Simulation summary

olshanskyite (Ca2[B3O3(OH)6](OH)·3H2O); r²SCAN; elastic stiffness C24: -4.5 GPa; elastic stiffness C25: 2.3 GPa; elastic stiffness C26: -4.8 GPa; elastic stiffness C34: 1.0 GPa; elastic stiffness C35: 6.9 GPa; elastic stiffness C36: 1.7 GPa
Bi2AsSe (R-3m); r2SCAN+rVV10; worst-axis ρ0λ: 14.0 ×10⁻¹⁶ Ω m²
VCrRbI6 (P312); r2SCAN+U+rVV10; Cr-projected spin moment magnitude from a calculation with spin-orbit coupling: 3.25 μ_B; V-projected spin moment magnitude from a calculation with spin-orbit coupling: 2.66 μ_B; net spin magnetic moment including spin–orbit interaction: 6.02 μB per formula unit
TaOsCsO6 (Imma); r²SCAN; Os 5d projected DOS at the Fermi level (states/eV per Os atom): 1.92; Ta 5d projected DOS at the Fermi level (states/eV per Ta atom): 0.13; O 2p projected DOS at the Fermi level (states/eV per O atom): 0.37